Formula  Symmetry  Case  Method  Remark  Result
ZrSn2S6  P-31m, trigonal  -  DFT-LDA  -  shear modulus (Hill average) 20.97 GPa; Young's modulus (Hill average) 53.39 GPa; elastic constant C11 113.4 GPa; elastic constant C12 37.81 GPa; elastic constant C13 20.52 GPa
Sc4Ir2Si  R-3m, rhombohedral  -  DFT (PBEsol)  -  elastic constant C33 172.0 GPa; elastic constant C44 54.95 GPa; Poisson's ratio (Hill average) 0.357; longitudinal speed of sound in a polycrystal 4.833 km/s; transverse speed of sound in a polycrystal 2.277 km/s; elastic Debye temperature 289.2 K
Bi2STeI2  -  selenium atom occupying an iodine lattice site (Se(I)) (site 2 of 2) in a sheet, 1/12 substitution  vdW-DF-cx  doubtful: it includes the strain energy of another functional's geometry  substitution energy 1.59 eV
Rb2N3I  P4/mbm  (100) surface, 12.4 Å film  DFT (PBEsol)  -  surface energy 0.16 J/m2
Fe8NiGa3  C2  far pair  optB88-vdW  doubtful: it includes the strain energy of another functional's geometry  interaction energy of the pair (negative for attraction) -0.050 eV
Mg3Y3PdCu2  P-62m, hexagonal  (10-10) facet, film thickness 6.4 Å  v2-sregTM  -  work function 3.11 eV
BaSc2Pt2  I4/mmm, tetragonal  neutral scandium-site vacancy (V(Sc)), 25-atom supercell, referenced to the pure elements  SG4  doubtful: it includes the strain energy of another functional's geometry  formation energy 1.95 eV
ScAgSe2  P2_12_12_1, orthorhombic  (1 0 0) facet, film thickness 6.0 Å  HISS+SOC  -  calculated smallest direct gap 2.471 eV
YNiSi  I4_1md, tetragonal  neutral yttrium-site vacancy (V(Y)), 30-atom supercell, referenced to the pure elements  DFT-LDA  doubtful: it includes the strain energy of another functional's geometry  formation energy 5.06 eV
CoRe2O8  P-3m1, trigonal  isolated sheet, 1 ML  r2SCAN+rVV10  -  density of states within about 0.2 eV of the Fermi level 0.267 states/eV per atom; spin polarisation near the Fermi level -100 %; largest spin moment on one atom 2.706 μB
UBiTe  P4/nmm, tetragonal  (1 0 0) facet, film thickness 6.5 Å  SevenNet-0 (machine-learned potential)  -  surface energy 0.46 J/m2
Ta2SnO6  C2/m, monoclinic  (0 1 0) facet, film thickness 7.7 Å  hybrid DFT (HSE06)  -  calculated smallest direct gap 3.682 eV
ZnVO3  P-1, triclinic  -  DFT (PBEsol)  doubtful: the gap is so narrow that the bands may be inverted  hole mass (harmonic mean over directions) 5.528 m_e
Zr3Sn  Cmcm, orthorhombic  (0 0 1) facet, film thickness 5.1 Å  r2SCAN+SOC  -  density of states within about 0.2 eV of the Fermi level 1.157 states/eV per atom
Ti2Ru3Ga  P4/mmm  -  DFT (r2SCAN)  -  lattice constant a 3.059 Å; lattice constant c 9.038 Å; density 9.204 g/cm³; mean distance to the nearest neighbour 2.627 Å; shortest distance between two atoms 2.617 Å
Ga5SnP2As2Sb2  Cm, monoclinic  large pair separation  DFT-LDA  doubtful: it includes the strain energy of another functional's geometry  interaction energy of the pair (negative for attraction) -0.093 eV
Ca2RhIn3  P6_3/mmc, hexagonal  (10-10) facet, film thickness 5.1 Å  PET-OMat-S (machine-learned potential)  -  surface energy 0.63 J/m2
ordered Zr0.25Ti1.75C  Pm, monoclinic  neutral titanium-site vacancy (V(Ti)) (site 3 of 5), 36-atom supercell, referenced to the pure elements  PET-MAD-S 1.6 (machine-learned potential)  -  formation energy 4.62 eV
Pt5Cu  Cmmm, orthorhombic  (0 1 0) facet, film thickness 11.6 Å  BEEF-vdW  -  work function 5.86 eV
SrTeO4 (strontium tellurate)  I4_1/a, tetragonal  neutral strontium-site vacancy (V(Sr)), 24-atom supercell, referenced to the pure elements  TM  doubtful: it includes the strain energy of another functional's geometry  formation energy 11.25 eV
YRhSb  F-43m, cubic  -  DFT (r2SCAN)  -  density of states within about 0.2 eV of the Fermi level 0.962 states/eV per atom; mean Fermi velocity 3.562 10⁵ m/s
Mg2Sc3Hf  P4/mmm, tetragonal  -  hybrid DFT (HSE06)  -  density of states within about 0.4 eV of the Fermi level 0.688 states/eV per atom
CaIn2As2O7  R32, rhombohedral  iridium atom occupying an arsenic lattice site (Ir(As)), 1/6 substitution  MS1  doubtful: it includes the strain energy of another functional's geometry  substitution energy 4.93 eV
CuBC4N4 (copper(I) tetracyanoborate)  P-43m, cubic  fluorine atom occupying a nitrogen lattice site (F(N)), 1/16 substitution  DFT (PBEsol)  -  lattice constant a 5.374 Å; mean distance from the doped site to its nearest neighbour 1.313 Å; change in volume per atom 0.179 %
Ti3C2N  Immm, orthorhombic  (0 1 0) facet, film thickness 4.3 Å  DFT (r2SCAN)  -  work function 3.32 eV
TaCo2Ni  I-4m2, tetragonal  (1 0 0) facet, film thickness 7.2 Å  DFT (PBEsol)  -  mean distance to the nearest neighbour 2.453 Å; distance between the film's outermost nuclei 5.359 Å; shortest distance between two atoms 2.417 Å
AgHg2GaTe4  I-42m, tetragonal  phosphorus atom occupying a tellurium lattice site (P(Te)), 1/16 substitution  DFT (r2SCAN)  -  substitution energy 1.00 eV
PtAuPdCu3  I4/mmm, tetragonal  -  DFT (PBEsol)  -  density of states within about 0.4 eV of the Fermi level 0.517 states/eV per atom; energy of mixing from Pt2PdCu3 and Au2PdCu3 in the P4/mmm structure -8.326 meV/atom
Cs5Nb2S4Br9  Immm, orthorhombic  neutral bromine-site vacancy (V(Br)) (site 3 of 3), 40 atoms per supercell  DFT (r2SCAN)  -  mean outward shift of the defect site's first shell of neighbours 0.186 Å; largest shift of a host atom 0.563 Å
YRuSi  P4/nmm, tetragonal  -  optB86b-vdW  -  density of states within about 0.4 eV of the Fermi level 0.649 states/eV per atom
BSe (boron monoselenide)  R-3m, rhombohedral  -  HSE06+D3(BJ)  -  calculated band gap 2.67 eV
LiCaMgSiN3  C2/m, monoclinic  sulfur atom occupying a nitrogen lattice site (S(N)) (4-fold site), 1/12 substitution  DFT-LDA  -  net spin moment of the cell 1.001 μB; largest spin moment on one atom 0.057 μB